Simulation summary

formula & space group & functional & average electron effective mass [m_0] \\
\hline
ordered AlP0.5As0.5 & R3m, no. 160 & GGA-PBE & 0.33 \\